DFT results

an adatom of Au on free-standing monolayer 2H-MoSe2
functional: HSE
favoured charge state q for E_F in the middle of the gap: 0.00 e
upper limit of the stable charge-state range: 1 e
most negative stable charge state: -1 e

diamond cubic Si, Re at a substitutional site, M_tot = 2 μ_B at q = +1, M_tot = 1 μ_B at q = 0
functional: r²SCAN
remark: one charge would lose its carrier to a band
mass-weighted displacement ΔQ between charge states +1 and 0: 0.56 amu^½ Å
maximum displacement of any atom between the q = +1 and q = 0 geometries: 0.03 Å

Mg (P63/mmc), slip by 1/3[-12-10] on (10-11)
functional: PBEsol on r2SCAN geometries
remark: not checked against measurements
γ_us (normal and lateral relaxation): 301 mJ/m²

single K interstitial in amorphous SiOₓ, x = 1.5, E_F = (E_VBM + E_CBM)/2
functional: DD-PBE0 on r2SCAN geometries
remark: not checked against measurements; the glass is a bond-switching model
q of the most stable charge state: 1 e

free-standing (111) slab of polar orthorhombic (Pca21) HfO₂ with 5 cation layers, bulk P along [001], HCl surface density of 3 per 45 Å² on each of the two faces
functional: r2SCAN+rVV10
remark: the same calculation in HSE06 missed its lab check; sensitive to the arrangement of H; the k-mesh can miss a band edge
ionization energy (IE) from the bulk VBM at the face with positive polarization charge: 7.52 eV
bulk-based ionization potential (IP) of the negative polar face: 9.21 eV

cubic C (Fd-3m, #227), complex formed by As at a substitutional site and B at a substitutional site, charge 0, atom: As with 3 C at 1.77 Å and 1 B at 1.78 Å, part of the defect
functional: r2SCAN ΔSCF
remark: such values missed their lab check
As 3d core-level shift with respect to As_C in the +1 charge state: -1.85 eV
initial-state As 3d binding-energy shift with respect to the As_C defect with charge +1: -1.88 eV
core-hole screening contribution to the As 3d binding-energy shift with respect to substitutional As_C with charge +1: 0.03 eV

SiH3N(CH3)2/Mo(110) (clean surface), molecular adsorption, coverage 0.89 nm⁻²
functional: r2SCAN+rVV10
remark: at best metastable, as a reacted form is lower in r2SCAN+rVV10
surface deformation energy: 0.19 eV
molecular deformation energy on adsorption: 2.15 eV
interaction energy between the distorted adsorbate and distorted surface: -5.68 eV
change in nonlocal dispersion energy on adsorption: -0.56 eV

substitutional O at the Ni site 0.5 Å below the Ni/Si-terminated NiSi(111) surface, cell edges b₀ < a₀ < c₀, O sits off the site in the optimized structure
functional: BEEF-vdW on rescaled rev-vdW-DF2 geometries
remark: the same calculation in rev-vdW-DF2 missed its lab check on pure metals; reference state: a whole plane shifted sideways, so it may depend on the slab's size
energy change on moving the impurity to this site from an equivalent site 4.0 Å below the surface: -1.95 eV

gas-phase reaction Ir(C2H4)2Cp → Ir(C2H4)2 + Cp
functional: a collision-limit estimate on ωB97M-V//PBE0-D3(BJ) with Lindemann falloff
remark: not checked against measurements
lg(k_upper / s⁻¹) at 300 °C, 100 Pa of N₂: -12.1

cubic Ni₃Si (Pm-3m, #221), nitrogen trapped by the nickel vacancy, N adjacent to 5 Ni
functional: RPBE on rescaled r2SCAN geometries
remark: not checked against measurements
binding energy of interstitial nitrogen to the vacancy excluding ZPE (positive for attraction): 0.82 eV
trapping energy of interstitial nitrogen at the vacancy (positive if trapping is favourable, including r2SCAN zero-point energy): 0.83 eV

Si0.5Ge0.5(100), with OH on each dimer's Si and H on its Ge, on alternate sides of the row, recoil ejection of OH from the surface, surface-normal impulse toward the vacuum on all of OH, linked to the slab by 1 O–Si bond, its O located 0.57 Å below the uppermost atom, 1.22 nm² cell at 0 K
functional: r2SCAN molecular dynamics
remark: not checked against measurements
est. post-escape outward K.E. of OH (recoil energy 5.792 eV): 0.20 eV
est. post-escape outward K.E. of OH (recoil energy 6.905 eV): 1.53 eV

β-Si₃N₄(0001) (6.0 NH₂/nm², 6.0 NH/nm²), Zr atom (bonded to 4 Cl, and to N of the surface) of intact adsorbed ZrCl4, adsorbed at a surface density of 0.67 × 10¹⁴ per cm²
functional: PBEsol ΔSCF on r2SCAN+rVV10 geometries
remark: its lab check passed, but had no case like this; its calibration, in a metal, may not carry over; less sure, as electrons probably drifted into a level that the hole pulls down; less sure for a transition metal in a compound
zirconium 3d5/2 ionisation energy referred to the adsorbate-free surface's vacuum level after calibration against a single measured line: 186.19 eV

vacancy-compensated Er-doped Pca2₁ ZrO₂, Er on 6.25% of cation sites and vacancies on 1.56% of O sites, (001) film, biaxial strain ε = +2%, one quasi-random cation arrangement in a Zr₃₀Er₂O₆₃ cell
functional: r2SCAN+rVV10
unit-cell volume per cation site: 35.19 Å^3
avg. polar displacement of anions vs. ideal fluorite lattice sites: 0.248 Å
mean in-plane stress (tensile positive): 7.7 GPa

W(CO)6 adsorbed on bare monoclinic ZrO2(-111), coverage 0.75 per nm², intact
functional: HSE06-D3//r2SCAN+rVV10
remark: not checked against measurements
adsorption energy (negative if bound): -1.65 eV

hcp Ru(0001) with an O coverage of 14.8 atoms/nm², randomly deposited and annealed, 2-sample average, 101 Å² lateral cell
functional: r2SCAN + Boltzmann transport
remark: this method missed its lab check
diffusivity of surface scattering, 1 - p (0 if perfectly specular): 0.519
slope of film resistivity versus inverse thickness per surface, thick-film limit: 3.71 μΩ cm nm

Al–Mo pair (neutral atoms, isolated), lowest-energy spin-unrestricted solution found
functional: scalar-relativistic r2SCAN
net number of unpaired spins at a separation of 0.2 Å: 1
net number of unpaired spins at a separation of 0.25 Å: 1
net number of unpaired spins at a separation of 0.3 Å: 1
net number of unpaired spins at a separation of 0.35 Å: 1
net number of unpaired spins at a separation of 0.4 Å: 1
net number of unpaired spins at a separation of 0.45 Å: 1

As–Sn pair (neutral atoms, isolated), lowest state found, head-on (180° c.m. scattering), c.m. energies
functional: scalar-relativistic MP2
remark: not checked against measurements
minimum approach distance at an energy of 1 eV: 1.866 Å
minimum approach distance at an energy of 3 eV: 1.784 Å
minimum approach distance at an energy of 10 eV: 1.617 Å
minimum approach distance at an energy of 30 eV: 1.398 Å
minimum approach distance at an energy of 100 eV: 1.129 Å
minimum approach distance at an energy of 300 eV: 0.899 Å

a-InGaZnO₄ surface, no adsorbates, etch step HF(g) → F (on 1 Ga) + H (on 1 O) (HF splitting its H-F bond, starting over Ga and O), 1.16 nm² supercell
functional: rev-vdW-DF2//r2SCAN+rVV10
remark: not checked against measurements; one patch of a glass that a learned potential made; other bonds change too
ΔE of the same dissociation (separated reactants → most stable product found, not necessarily bonded as written): -1.49 eV

gaseous SO2F2, name: sulfuryl fluoride
functional: ωB97M-V//ωB97X-D3(BJ)
remark: not checked against measurements
ionisation energy (vertical): 13.45 eV
adiabatic IP: 12.87 eV
vertical detachment energy (VDE) of the anion: 4.26 eV

alpha-quartz SiO2 (P3221), P on Si's site next to a vacancy of O, charge +1
functional: r²SCAN
remark: such values missed their lab check
initial-state ΔE_B(O 1s) w.r.t. perfect crystal (one atom at r = 3.4 Å from defect center, higher-valued of 2 site types at this r): 0.82 eV
initial-state ΔBE(O 1s) vs. defect-free crystal (single atom at r = 3.8 Å from defect center): 0.69 eV

gas-phase reaction Sn(hmds)2 + NH3 → Sn(NH2)(hmds) + SiMe3(NHSiMe3), hmds: bis(trimethylsilyl)amido
functional: ωB97M(2)//PBE0-D3(BJ)
remark: not checked against measurements; the barrier from the reactants' complex may be much higher
ΔH‡ (298 K), one step, relative to separated reactants: 11.6 kJ/mol

AlN(0001) fully covered by NH₂ and NH₃ in a 3:1 ratio, one per top Al site, HfCl4 adsorbed, surface cell area 1.00 nm²
functional: transition-state theory on optB88-vdW//r2SCAN+rVV10
remark: not checked against measurements; the polar slab has an unscreened field
Arrhenius activation energy for molecular desorption (250 °C): 1.40 eV
common logarithm of k_des in s⁻¹ for the molecularly adsorbed species leaving intact at 150 °C: 2.1
common logarithm of k_des in s⁻¹ for the molecularly adsorbed species leaving intact at 250 °C: 5.3
common logarithm of k_des in s⁻¹ for the molecularly adsorbed species leaving intact at 350 °C: 7.5
common logarithm of k_des in s⁻¹ for the molecularly adsorbed species leaving intact at 450 °C: 9.0

the gas-phase dissociative electron attachment e⁻ + GeCl2(NH2) → GeCl2⁻ + NH2
functional: ωB97M-V//ωB97X-D3(BJ)
remark: not checked against measurements
thermochemical onset at 0 K: 0.15 eV

polar orthorhombic (Pca21) Hf0.5Zr0.5O2 with Ge on 6.25% of the cation sites, (111) film at 0% biaxial strain, one quasi-random Hf15Zr15Ge2O64 cell
functional: r²SCAN
remark: not checked against measurements
mean strain-clamped static permittivity, electronic plus ionic: 25.4
ε_zz^S (static, z along the film normal): 26.4
average high-frequency dielectric constant ε_∞: 4.82
ε_aa(0) at fixed strain, a being the long axis: 19.9
static dielectric constant along b at fixed strain: 28.4
clamped static relative permittivity along the polar axis c: 28.0

4H hexagonal CaSnO3, stress-free
functional: DFT-LDA
remark: not checked against measurements; the 4H hexagonal cell's phonons weren't tested
E − E_perovskite: 474.4 meV per formula unit

Ge-doped m-Hf₀.₅Zr₀.₅O₂ (space group P21/c), 3.12 cat.% Ge, with uncompensated O vacancies at 3.12% of O sites, zero external stress, random alloy modelled by one Zr₁₆Hf₁₅GeO₆₂ SQS
functional: r2SCAN+rVV10
average effective coordination number of Ge: 1.0
average bond length l_av of Ge: 1.907 Å
average effective coordination number of Hf: 6.6
average bond length l_av of Hf: 2.122 Å
average effective coordination number of Zr: 6.5
average bond length l_av of Zr: 2.135 Å

amorphous In-Ga-Zn-O (In:Ga:Zn = 2:3:1), O atom (bonded to 1 In, 1 Ga and 1 Zn; 3.77 Å from the defect) at an O vacancy (charge 0; the missing O was bonded to 2 In and 1 Ga; nearest metals In at 2.2 Å, In at 2.3 Å, Ga at 2.9 Å, In at 3.0 Å and Zn at 3.4 Å)
functional: LAK on r2SCAN geometries
remark: such values missed their lab check; a learned potential made the glass; it may ionize in a larger cell
C_Q(¹⁷O): 5.77 MHz

hydroxylated anatase TiO2(001), with 4.7 terminal OH per nm², after adsorbing 0.8 HCl per nm², 1.28 nm² cell
functional: r2SCAN+rVV10
remark: a rebuilt layer, which a real surface needn't reach
q_O from Bader analysis before modification, averaged over surface O that will bond to 1 added H: -1.09 e
post-modification mean Bader charge of surface O bound to 1 added H: -1.21 e
mean O–Ti back-bond length before modification, for back bonds that stay intact, surface O bonded to 1 of the added H: 1.799 Å
avg. O-Ti back bond length, modified surface, intact bonds, surface O with 1 added H: 1.872 Å

surface reaction NH₂NH_ads → NH₂_ads + NH_ads over Ir(211)
functional: harmonic transition-state theory on rev-vdW-DF2
remark: this method missed its lab check on barriers
log10(k_1/s⁻¹), forward step, T = 200 °C: 8.4
log10(k_1/s⁻¹), forward step, T = 300 °C: 9.5
log10(k_1/s⁻¹), forward step, T = 400 °C: 10.3
common logarithm of the rate constant of the back reaction in s⁻¹ per site, at 300 °C and unit coverages: -7.9

second transition state in the aqueous cleavage of the Si-C bond of Si(OH)3-CH2Cl (a cluster model of a low-k film, as made or after a plasma) by F⁻, 3 further explicit waters, etchant at 1 mol/L, associative path; at this point: Si-C breaks and H transfer
functional: B3LYP-D4/C-PCM
Si(central)–C(leaving) bond length: 2.811 Å
imaginary frequency magnitude: 365 cm^-1

(11-21)-oriented trigonal Ni₂Al₃ surface (P-3m1, #164), outer planes as cut: Al/Ni/Al/Ni at depths of 0.0/0.4/0.7/0.9 Å, axes: 4.0 × 4.0 × 4.9 Å
functional: r2SCAN+rVV10//rev-vdW-DF2
remark: not checked against measurements
WF: 4.57 eV

α-MoSi₂, Si-site S
functional: r²SCAN
remark: not checked against measurements
relaxation volume ΔV_rel: 1.0 Å^3
dE_f/dε for biaxial strain in the (001) plane, tension positive: -69 meV/%
formation energy change per unit tensile strain under [100] uniaxial stress: -26 meV/%